Q: What does r2SCAN+D3(BJ) give for W₂SSe₃ (C2/m, #12) (+2% (100) biaxial strain)?
A: The lattice constant a is 26.26 Å, the unit cell dimension b is 3.331 Å, the c-axis lattice parameter is 5.765 Å, the density is 8.577 g/cc, the mean nearest-neighbour (NN) spacing is 2.480 Å and the minimum first-shell distance around Se is 2.538 Å.